[QSGW] Ba4SeTe3 [Cmmm]: theoretical minimum direct band gap = 2.838 eV
[PBEsol0] SrLa2PbO6 [#148]: theoretical minimum direct band gap = 5.116 eV